Computed values

Compound	Space group	System	Functional	Remark	Result
cubic Al₂Pt	No. 225	fluorite structure, [100] tension at a constant hydrostatic pressure of 8 GPa, other stress components relaxed, stress and strain relative to the hydrostatic state	DFT (r2SCAN)	-	ρv² of the slowest elastic wave at 7.5% elongation 0.7 GPa
gaseous CF3CH2I	-	name: 1,1,1-trifluoro-2-iodoethane	binary-encounter-Bethe (BEB) theory on G0W0 levels//ωB97X-D3(BJ)	this method missed its lab check	maximum of the total ionization cross section σ_ion(E) for electron collisions 12.1 Å²
monoclinic ZrO2	P21/c	Tc on Zr's site, net spin 2 μB at charge +1 and 3 μB at charge 0	hybrid DFT (HSE06)	from an extrapolated curve; such barriers missed their lab check, and real ones can be far lower	classical e⁻ capture barrier (CCD curve crossing, q_initial = +1) 0.80 eV
reaction Ru(CH3CH)Cp(CO)2* → RuCp(CO)2* + CH3CH* on Ru(10-11)	-	-	optB88-vdW//rev-vdW-DF2	the same calculation in rev-vdW-DF2 missed its lab check; an adsorbate's ring lies on the surface, and has nearly left its metal; a lower path, on which other bonds change too, may exist	activation energy from the adsorbed reactant 0.24 eV
sulfur vacancy (V_S) close to the interface of single-layer MoS₂ with h-BN	-	1.5 Å from interface 1, on the MoS₂ monolayer side	HISS	one site in one model; the defect moves or rebonds away from this site; includes a wider rearrangement of the stack; a broken-symmetry spin state; the same calculation in HSE06 missed its lab check	CTL (0/-1) referenced to the VBM of single-layer MoS₂ 1.26 eV
amorphous-phase InGaZnO₄	-	11 non-hydroxyl O atoms (those within 4 Å of the defect) at interstitial H (charge +1; as a hydroxyl; nearest metals Zn at 2.6 Å, In at 2.6 Å, Ga at 2.6 Å, In at 2.7 Å and Zn at 2.8 Å)	DFT (r2SCAN)	not checked against measurements; a learned potential made the glass; includes a lasting rearrangement of the glass; without the cell's charged background, about 0.2 eV higher per unit of positive charge	mean initial-state ΔE_B(O 1s) relative to the same atoms with no defect -0.03 eV
aqueous reaction Si(NH₂)₃-N(SiH₃)₂ + NH₂O⁻ (Si–N scission, SiN_x cluster model)	-	associative attack at 1 molar etchant, with 3 more water molecules included explicitly	LC-ωPBE-D3(BJ)/SMD//B3LYP-D4	this method missed its lab check; the change with temperature is unreliable; ωB97M-V's Si-N barriers are far below those from measured etch rates	lg(k/s⁻¹) per bond from Eyring theory at 80 °C and c(etchant) = 1 mol/L 1.2
bare Ir(111)	-	ordered monolayer of the sulfonic acid C8H18O3S (R-SO3H → RSO3* + ½ H2, R = octyl), 4.49 molecules per nm², 2 per cell	rev-vdW-DF2	this kind of calculation missed its lab check	SAM thickness (uncoated surface's top atom to molecules' top atom, H atoms excluded) 11.2 angstrom
pristine Pt(111)	-	Si atom (in C3H9Si; bonded to 3 C, and to Pt of the surface) of the adsorbed product of the step SiHMe3 → SiMe3* + H*, adsorption density 0.94 nm⁻²	r2SCAN on r2SCAN+rVV10 geometries	the program warned about the relaxation's electronic state; the product may have lower forms	Si Bader charge (ground state) 2.64 e; Bader atomic charge q(Si) in the core-hole final state, hole charge counted 1.54 e; increase in the adsorbate's Bader electron population with the core hole (an overestimate of the charge transfer) 1.00
amorphous In-Ga-Zn oxide (In:Ga:Zn = 3:2:1)	-	O atom (bonded to 2 In and 1 Ga at 1.85 to 2.10 Å), defect-free, quenched sample 5	r2SCAN with semicore states	such values missed their lab check; a learned potential made the glass	C_Q(¹⁷O) 5.58 MHz
amorphous indium gallium zinc oxide with an atomic ratio of In:Ga:Zn = 5:1:3	-	O atom (bonded to 3 In; to 4 In without the defect; 1.54 Å from the defect) at an O vacancy holding two H (charge +2; as one H on metal and a hydroxyl; the missing O was bonded to 2 In and 2 Zn; nearest metals In at 1.9 Å, Zn at 2.1 Å, Zn at 2.2 Å, In at 2.6 Å and Zn at 3.7 Å)	HSE06 on r2SCAN geometries	such values missed their lab check; a learned potential made the glass	C_Q(¹⁷O) -4.28 MHz
cleavage of the Si–Ge bond by HF in water for the Si(OH)₃-Ge(SiH₃)₃ cluster model of SiGe	-	associative attack at 1 molar etchant, with 3 more water molecules included explicitly	ωB97M-V/SMD//B3LYP-D4	this method missed its lab check; ωB97M-V's barriers for Ge and SiGe are far above those from measured etch rates	ΔE‡_elec(gas) contribution to ΔG‡ (25 °C) -11.1 kJ mol⁻¹; implicit-solvent correction to the activation free energy at 25 °C -1.1 kJ mol⁻¹; vibrational zero-point term in the activation Gibbs energy at T = 25 °C 10.3 kJ mol⁻¹; thermal enthalpy contribution to ΔG‡ at 25 °C -2.6 kJ mol⁻¹; entropy term (-TΔS) of the free energy barrier at 25 °C 58.6 kJ mol⁻¹
amorphous indium gallium zinc oxide with an atomic ratio of In:Ga:Zn = 10:1:1	-	Ga atom (neighbours O at 1.85, 1.85, 2.03 and 2.13 Å; H at 1.64 Å; nearest metal In at 3.03 Å; 1.64 Å from the defect) at an O vacancy holding one H (charge +1; as H on metal; the missing O was bonded to 3 In and 1 Ga; nearest metals Ga at 1.8 Å, In at 2.2 Å, In at 2.5 Å, In at 2.8 Å and In at 3.6 Å)	LAK on r2SCAN geometries	such values missed their lab check; a learned potential made the glass; the structure isn't a minimum in HSE06	⁷¹Ga NMR quadrupolar coupling parameter C_Q 17.4 MHz; η (EFG) 0.45
pristine Ta(110)	-	ordered monolayer of the amine C18H39N (R-NH2 → RNH2*, R = octadecyl), 4.35 × 10¹⁴ molecules/cm², 1 per cell	rev-vdW-DF2	this kind of calculation missed its lab check	SAM thickness (uncoated surface's top atom to molecules' top atom, H atoms excluded) 21.3 angstrom
the reaction NH3* → NH2* + H* on Rh(211) precovered with 1.7 acac per nm²	-	1.78 nm² cell, acac: acetylacetonate	harmonic transition-state theory on r2SCAN+rVV10//rev-vdW-DF2	the same calculation in rev-vdW-DF2 missed its lab check on clean surfaces' barriers; any barrier to entering the layer is left out; the slab's lower magnetic state isn't used	log10(reaction probability per collision from the gas) at 300 °C, site blocking by the layer ignored 0.0
OH-terminated α-cristobalite SiO₂(101) with 4.9 single Si-OH groups per nm²	-	band of the bend of OH bonded to Hf and Si (mixed with the Hf-O stretch of OH bonded to Hf; the lower in wavenumber of 2 such; one mode per cell) at the reacting site after the step O-Hf(C5H5)(OH)2* + H2O → O-Hf(OH)3* + CpH (earlier: HfCp(NMe2)3 binds at O-H and loses NMe2 as HNMe2, then H2O replaces the grafted group's NMe2 with OH, releasing HNMe2 (twice)), cell covering 1.6 square nanometres	r2SCAN+rVV10	not checked against measurements; the product may have lower forms; less sure, as it couples to atoms that were held	IR intensity per cell with the field normal to the surface 3.4 km/mol
amorphous Ga-Zn oxide (Ga:Zn = 2:1)	-	O atom (of a hydroxyl; neighbours Ga at 1.86 Å (which has 4 O), Zn at 1.93 Å (4 O); H at 1.001 Å; 1.0 Å from the defect) at interstitial H (charge +1; as a hydroxyl; nearest metals Zn at 2.3 Å, Ga at 2.4 Å, Zn at 2.6 Å, Zn at 2.8 Å and Ga at 3.1 Å), 1 eV broadening, energy scale calibrated to ZnO's measured peak	r2SCAN with a full core hole	not checked against measurements; a learned potential made the glass	cross-section at the top of the only O K-edge NEXAFS peak 1.50 Mb
rutile SnO2	P42/mnm	Tc on Sn's site, in its lowest form at each charge	hybrid DFT (HSE06)	the supercell may bias an open shell's anisotropy; not checked against measurements	E_f(strained) − E_f(unstrained) for q = +1 at E_F = E_VBM, hydrostatic ΔV/V_0 = -1.5% -99 meV; E_f(strained) − E_f(unstrained) for q = +1 at E_F = E_VBM, hydrostatic ΔV/V_0 = +1.5% 93 meV; strain-induced shift in formation energy under -2% in-plane biaxial strain on (001), q = +1, E_F = E_VBM -192 meV; strain-induced shift in formation energy under +2% in-plane biaxial strain on (001), q = +1, E_F = E_VBM 140 meV; ΔE^f (q = +1, E_F = E_v, σ ∥ [100], ε = -1%) -20 meV; ΔE^f (q = +1, E_F = E_v, σ ∥ [100], ε = +1%) 15 meV
interstitial O near the interface of HfO2/SiO2 on Si(110)	-	0.0 Å into the amorphous SiO2 from interface 1, the upper (110) face of Si against SiO2, bonded to 2 Si at charge +2, bonded to 2 Si at charge 0, Fermi level at the VBM of Si, against O2 molecules	DFT (r2SCAN)	one site in one model; its rebonding leaves an atom further out short of a bond; a charge may be bound only by the small cell; not checked against measurements	formation energy for a defect charge of +2 -2.47 eV
zinc-blende InP	F-43m	Ge on P's site, charge 0, spin 1/2, about C1 symmetry	hybrid DFT (HSE06)	sensitive to the k-mesh	net unpaired spin on all germanium atoms combined 0.32 electrons; net unpaired spin on all indium atoms combined 0.18 electrons; net unpaired spin on all phosphorus atoms combined 0.50 electrons
cubic GaP	No. 216	recoil event initiated on the phosphorus sublattice, PKA bonded to 4 Ga, 144-atom supercell, T = 0 K, recoil about 3° off [-1-1-1] and 3° from the direction to a bonded neighbor, impact parameter 0.1 Å with the Ga atom 2.4 Å ahead, single trajectory at a PKA energy of 14.3 eV	DFT (r2SCAN)	not checked against measurements; the pseudopotentials are a few % off in the closest collision	maximum potential energy along the trajectory relative to the perfect crystal 11.87 eV
tetragonal Al₂Cu	No. 140	random substitution of aluminum by tantalum, 9% of Al sites, equivalent to 6.2 per 100 total lattice sites	DFT-PBEsol	-	RMS atomic displacement from lattice sites 0.14 angstrom; ε₁,max over all cells, relative to the perfect crystal at equal volume, ±2 points 1.2 %
freestanding (110)-oriented monoclinic Hf₀.₅Zr₀.₅O₂ (P21/c) thin film with a thickness of 8 cation layers	-	Hf and Zr ordered on alternate planes, 1 peroxide-forming O added to each side of the 38 Å² slab cell	r2SCAN+rVV10	not checked against measurements	average bond length of 3-fold coordinated O at the surface with the higher vacuum level 2.12 angstrom; mean Bader charge on O atoms coordinated to 3 cations on the higher-vacuum-level face -1.30 e; mean bond length of peroxide O bound to 2 cations (at the face with the higher vacuum level) 2.22 Å; mean Bader charge of peroxide O bound to 2 cations (at the face with the higher vacuum level) -0.69 e
hydroxylated anatase TiO2(001), with 4.7 terminal OH per nm²	-	reaction O-H* + AlMe2(OiPr) → O-AlMe(OiPr)* + CH4 (first ligand exchange), 1.28 nm² cell	transition-state theory on ωB97M-V//r2SCAN+rVV10	r2SCAN+rVV10 missed its lab check on barriers; a barrierless path may exist	log10(k/s⁻¹) from the adsorbed state at 100 °C 1.5; log10(k/s⁻¹) from the adsorbed state at 200 °C 3.9; log10(k/s⁻¹) from the adsorbed state at 300 °C 5.4; log10(k/s⁻¹) from the adsorbed state at 400 °C 6.4
cubic ordered In₀.₂₅Al₀.₇₅P	No. 215	Ruᵢ, chemically ordered alloy	DFT (r2SCAN)	-	net atomic charge of Ru from Bader analysis, defect charge state +2 -0.11 e; net atomic charge of Ru from Bader analysis, defect charge state +1 -0.29 e; net atomic charge of Ru from Bader analysis, defect charge state 0 -0.46 e; net atomic charge of Ru from Bader analysis, defect charge state -1 -0.61 e; net atomic charge of Ru from Bader analysis, defect charge state -2 -0.85 e
ZrO₂:(Ge,Ce) in the polar Pca2₁ phase, on 3.12% and 3.12% of cation sites respectively	-	no applied stress, one SQS realization with cell contents Zr₃₀GeCeO₆₄	DFT-PBEsol	not checked against measurements	lattice parameter a 5.272 angstrom; cell length b 5.055 angstrom; cell length c 5.079 angstrom
SiFI₂ adsorbed on Si-terminated ZrSi₂(021) (c < a < b)	-	-	rev-vdW-DF2	-	shortest Si(adsorbate)–Si(surface) bond length 2.30 angstrom; closest I(ads)–Zr(surf) contact 3.39 angstrom; intra-adsorbate F–Si bond length 1.61 angstrom; r_max(Si–I), adsorbate-internal bonds 2.54 angstrom
TiSi₂(001) (Strukturbericht C54, clean surface)	-	Si atom (bonded to 2 Si and 2 Ti of the surface) of reacted SiI4 (split into Si (on Si and Ti) and 4 × I (on Ti)), adsorption density 0.64 nm⁻²	RPBE ΔSCF on r2SCAN+rVV10 geometries	not checked against measurements; the thin slab distorts; the surface is metastable, as it has a lower form; other products may be lower	XPS chemical shift of Si 2p3/2 vs. Si bonded to 4 I in SiI₄(g) (adsorbate-free surface work function added) -6.51 eV
the gas-phase insertion AlH(CH3)2 + GeH2 → AlH(GeH2CH3)(CH3)	-	-	PBE0-D3(BJ)//ωB97X-D3(BJ)	-	H(products) − H(reactants) at 298 K -177.7 kJ mol⁻¹
amorphous indium gallium zinc oxide with an atomic ratio of In:Ga:Zn = 1:3:6	-	O atom (bonded to 2 Ga and 1 Zn; 2.89 Å from the defect) at an O vacancy holding two H (charge 0; as two H on metals; the missing O was bonded to 2 Ga and 1 Zn; nearest metals Ga at 1.8 Å, Ga at 1.9 Å, Zn at 2.5 Å, Ga at 2.6 Å and Zn at 3.2 Å)	DFT (r2SCAN)	such values missed their lab check; a learned potential made the glass	C_Q(¹⁷O) 5.13 MHz; η (EFG) 0.71
gaseous BClBr2	-	name: dibromochloroborane	binary-encounter-Bethe (BEB) theory on G0W0 levels//ωB97X-D3(BJ)	not checked against measurements	12 eV total electron ionisation (EI) cross-section 0.296 Å²; 15 eV total electron ionisation (EI) cross-section 2.17 Å²; 20 eV total electron ionisation (EI) cross-section 5.58 Å²; 30 eV total electron ionisation (EI) cross-section 9.86 Å²; 50 eV total electron ionisation (EI) cross-section 12.9 Å²; 70 eV total electron ionisation (EI) cross-section 13.2 Å²
a single Ti adatom on Cu(110) under 3% of biaxial tension	-	-	transition-state theory on RPBE with r2SCAN+rVV10's prefactor	not checked against measurements; the adatom is metastable, as it's lower once it enters or rearranges the surface; the prefactor is assumed, and may be tenfold off; only a scale, as the barrier is under 3 kT	per-path rate constant for adatom exchange with a surface atom at 400 °C 1.3e+11 s⁻¹